With r²SCAN, we obtain for AuCu$_{2}$InSn$_{4}$(11$\bar{2}$0) (P$\bar{3}$m1) (slab thickness = 10.8 Å) a work function φ of 4.40 eV.
Calculations on F$_{5}$NiRb$_{2}$ (P4/mmm) with r²SCAN yield a theoretical maximum gap around the Fermi energy of 0.577 eV and a theoretical HOMO-LUMO gap of 0.577 eV.
With HISS, we obtain for AlGa$_{2}$InP$_{4}$(11$\bar{2}$0) (P3m1) (slab thickness = 7.8 Å) an electron affinity (EA) of 3.56 eV.
With r2SCAN+D3(BJ), we obtain for a two-dimensional structure of S$_{2}$SeSn$_{2}$Te (Pm) (2 ML) (remark: doubtful) a work function φ of 5.86 eV.
With optPBE-vdW, we obtain for the point defect $\mathrm{Zn_{Al}}$ in AlHfRh (Pnma) (1 of 8 replaced) a density of states N(E) averaged over approximately E$_{F}$ ± 0.4 eV of 0.486 states/eV per atom.
With GGA-PBEsol, we obtain for Al$_{6}$CN$_{5}$Ti$_{12}$ (P$\bar{3}$1m) an E$_{f}$ of -1.22 eV atom⁻¹.
Calculations on IrPt$_{2}$Sn$_{4}$(11$\bar{2}$0) (R$\bar{3}$m) (slab thickness = 10.6 Å) with HSEsol yield a density of states N(E) averaged over approximately E$_{F}$ ± 0.2 eV of 0.371 states/eV per atom.
With r²SCAN, we obtain for La$_{2}$MgY(100) (I$\bar{4}$m2) (slab thickness = 12.3 Å) a work function φ of 2.92 eV.